DFT results

In2GaSe3 (P1), nanosheet, 2 layers thick; PBE+D3(BJ); E_vac − E_CBM 4.4 eV